{"compound": "zinc-blende SiGe", "space_group": "F-43m", "system": "Au on Si's site, an ordered alloy, charge 0, spin 1/2, about Cs symmetry, nucleus: Ge with 3 Si at 2.35 to 2.43 Å and 1 Au at 2.47 Å, 3.9 Å from the atom with the most spin", "method": "PBEsol on HSE06 geometries", "remark": "not the lowest state that a search found; the ground state is unsure; sensitive to the k-mesh", "Voronoi atomic spin population ρ [electrons]": 0.003}
{"compound": "H-saturated Si(100)-2×1 (two H per dimer, one on each Si)", "system": "reaction Si-H* + Ti(OMe)4 → Si-Ti(OMe)3* + MeOH (ligand exchange on a hydrogen-ended surface), simulation cell of area 1.18 nm²", "method": "transition-state theory on HSE06-D3(BJ)//r2SCAN+rVV10", "remark": "not checked against measurements", "log10 k for the surface reaction of the adsorbed reactant (k in s⁻¹, 100 °C)": -2.4, "log10 k for the surface reaction of the adsorbed reactant (k in s⁻¹, 200 °C)": 0.7, "log10 k for the surface reaction of the adsorbed reactant (k in s⁻¹, 300 °C)": 2.8, "log10 k for the surface reaction of the adsorbed reactant (k in s⁻¹, 400 °C)": 4.3}
{"compound": "reaction Pt(CH2CHCH2)2* + H* → Pt(CH2CHCH2)* + CH3CHCH2* on Si-terminated PtSi(011) (axes b < a < c) precovered with 2.5 H per nm²", "system": "A = 1.58 nm²", "method": "harmonic transition-state theory on rev-vdW-DF2", "remark": "this method missed its lab check on clean surfaces' barriers; the barrier may be too low, as DFT didn't follow the whole path; DFT didn't follow the whole path; may be too fast, as any rise to the separated fragments isn't counted", "common logarithm of the rate constant of the forward reaction in s⁻¹ per site, at 200 °C and unit coverages": -4.9, "common logarithm of the rate constant of the forward reaction in s⁻¹ per site, at 300 °C and unit coverages": -1.7, "common logarithm of the rate constant of the forward reaction in s⁻¹ per site, at 400 °C and unit coverages": 0.5}
{"compound": "near-interface In vacancy at Al2O3 on In-terminated InP(001)", "system": "site 6.5 Å inside InP from interface 1, where the upper (001) face of InP, terminated by cations, meets Al2O3, with 4 P nearest neighbours", "method": "HSE", "remark": "one site in one model; the defect moves or rebonds away from this site", "total spin magnetic moment (q = -1) [μB]": 0.00, "d_min(P–P) across the vacancy, q = -1 [Å]": 2.24}